First-principles data

- α-cristobalite SiO2(101) surface with 4.9 single silanol groups per nm², band of the rock of CH3 bonded to N (mixed with the antisymmetric N-C stretch of CH3 bonded to N; the 2nd highest in wavenumber of 3 such; 8 modes per cell) at the reacting site after the step Zn-O-H* + Hf(NMe2)4 → Zn-O-Hf(NMe2)3* + HNMe2 (earlier: ZnMe2 binds at O-H and loses Me as CH4, then H2O replaces the grafted group's Me with OH, releasing CH4), lateral cell size 1.6 nm²: rev-vdW-DF2 (remark: not checked against measurements; the product may have lower forms) per-cell infrared absorption intensity for light polarized normal to the surface 6.2 km/mol
- otherwise H-passivated Si(001)-(2×1) surface, band of the Si-Si stretch of SiH3 bonded to Si (mixed with the motion of the slab's own bonds; 2 modes per cell) at the reacting site after the step Si2H6(g) → SiH3* + SiH3* (at the two atoms of one dimer (bare Si and bare Si)), lateral cell size 2.4 nm²: rev-vdW-DF2 (remark: not checked against measurements; the product may have lower forms) per-cell infrared absorption intensity for light polarized normal to the surface 0.0 km/mol
- β-Si3N4(0001) covered with NH2 (6.0 nm⁻²) and NH (6.0 nm⁻²), band of the Si-N stretch of NH bonded to Mo and Si (mixed with the Si-N stretch of NH2 bonded to Si; Mo-N stretch of NH bonded to Mo and Si; one mode per cell) at the reacting site after the step N-H* + Mo(NtBu)2(NMe2)2 → N-Mo(NtBu)2(NMe2)* + HNMe2, lateral cell size 1.5 nm²: DFT-PBEsol (remark: not checked against measurements; the product may have lower forms) per-cell infrared absorption intensity for light polarized normal to the surface 180 km/mol
- hydroxylated α-Al2O3(0001) surface with 15.3 bridging OH groups per nm², band of the umbrella of CH3 bonded to Al (the lower in wavenumber of 2 such; one mode per cell) at the reacting site after the step O-SiMe3* + Al2Me6 → O-Al2Me5* + SiMe4 (earlier: SiMe3(NMe2) binds at O-H and loses NMe2 as HNMe2), lateral cell size 1.4 nm²: DFT-PBEsol (remark: not checked against measurements; the product may have lower forms) per-cell infrared absorption intensity for light polarized normal to the surface 29 km/mol
- a-InGaZnO4 (6.9 OH/nm²), band of the bend of OH bonded to Ga and In (mixed with the Ga-O stretch of OH bonded to Ga and In; the lower in wavenumber of 2 such; one mode per cell) at the reacting site after the step O-MoO2Cl* + H2O → O-MoO2(OH)* + HCl (earlier: MoO2Cl2 binds at O-H and loses Cl as HCl), lateral cell size 1.2 nm²: rev-vdW-DF2 (remark: not checked against measurements; one small patch, and a learned potential made the glass; the product may have lower forms) per-cell infrared absorption intensity for light polarized normal to the surface 0.0 km/mol